Calculated properties

According to GGA-PBE, CsSeO4 [I41/amd] (remark: doubtful) has a density of electronic states g(E) within roughly 0.4 eV on either side of the Fermi level of 0.804 states/eV per atom.
At the r²SCAN level, Sc8Al7Au [Cmmm] (middle pair) shows a density of electronic states g(E) within roughly 0.4 eV on either side of the Fermi level of 0.572 states/eV per atom and an energy of the pair relative to the two isolated defects of 0.013 eV.
At the GGA-PBE level, a carbon-for-nitrogen substitution in InAlNSb [R3m] (substitution level 1/7) (remark: doubtful) shows a density of electronic states g(E) within roughly 0.4 eV on either side of the Fermi level of 0.219 states/eV per atom.
At the GGA-PBE level, an oxygen-for-nitrogen substitution in Ta2CN [P3m1] (biaxial ε_∥ = -3% on (0001), 25% O) shows a density of electronic states g(E) within roughly 0.4 eV on either side of the Fermi level of 0.458 states/eV per atom.
According to GGA-PBEsol, a neutral vacancy on the niobium sublattice in cubic perovskite BaNbO3 [Pm-3m] (40-atom simulation cell) (remark: doubtful) has a density of electronic states g(E) within roughly 0.4 eV on either side of the Fermi level of 0.120 states/eV per atom.
At the PW91 level, a chlorine-for-carbon substitution in 211 MAX phase vanadium aluminum carbide (25% Cl doping) shows a density of electronic states g(E) within roughly 0.4 eV on either side of the Fermi level of 0.674 states/eV per atom.
At the GGA-PBEsol level, neutral antisite indium on the cobalt sublattice in shandite Co3In2S2 (28-atom simulation cell) shows a density of electronic states g(E) within roughly 0.4 eV on either side of the Fermi level of 0.548 states/eV per atom.
According to GGA-PBEsol, a zinc-for-iron substitution (next to 8 Fe) in Fe9Co7 [Pm-3m] (substitution level 1/18) has a density of electronic states g(E) within roughly 0.4 eV on either side of the Fermi level of 0.726 states/eV per atom, a spin polarization near E_F of -52.53 %, a total magnetic moment per cell of 69.41 μ_B and a maximum atom-resolved spin moment of 2.663 μ_B.